Calculated properties

mBEEF run on V2Co3NiSi6 (R3m) (remark: doubtful: it includes the strain energy of another functional's geometry) finished: E_f = -0.28 eV atom⁻¹
BLYP run on MnAg3 (Pm-3m) (remark: not the ground state) finished: E_f = 0.18 eV atom⁻¹
LAK run on AlB3P3As (Cm) (remark: doubtful: it includes the strain energy of another functional's geometry) finished: E_f = -0.18 eV atom⁻¹
N12 run on ordered Ge0.8Sn0.2S0.2Te0.4Se0.4 (C2/m) (remark: doubtful: it includes the strain energy of another functional's geometry) finished: E_f = -0.12 eV atom⁻¹
PET-OMat-S (machine-learned potential) run on MgHgZn2S3Se (Cm) finished: E_f = -0.76 eV atom⁻¹
r2SCAN+rVV10 run on Mn4FePtNi4 (P4/m) finished: E_f = -0.31 eV atom⁻¹
LDA run on Cu3Ge (P63/mmc) (remark: doubtful: it includes the strain energy of another functional's geometry) finished: E_f = -0.02 eV atom⁻¹
WC run on Ti2NbSb (Ama2) (remark: doubtful: it includes the strain energy of another functional's geometry) finished: E_f = -0.37 eV atom⁻¹
PBEsol run on CaV7O12 (Im-3) finished: E_f = -2.34 eV atom⁻¹
PBEsol run on HfZrIr2Co2Pb2 (P-4m2) finished: E_f = -0.16 eV atom⁻¹
r2SCAN run on MnSi2 (P4/mmm) finished: E_f = 0.08 eV atom⁻¹
WC run on La2Mn3ZnSn4 (P-4m2) (remark: not the ground state; doubtful: it includes the strain energy of another functional's geometry) finished: E_f = -0.25 eV atom⁻¹
r2SCAN run on spinel MgTi2O4 finished: E_f = -3.14 eV atom⁻¹
TPSS run on Cd3SSe2 (P3m1) (remark: doubtful: it includes the strain energy of another functional's geometry) finished: E_f = -0.60 eV atom⁻¹
PBEsol run on Mg3Cu3Bi4 (P-43m) finished: E_f = 0.13 eV atom⁻¹
PBEsol run on LaCdAg3Si2 (Amm2) finished: E_f = -0.36 eV atom⁻¹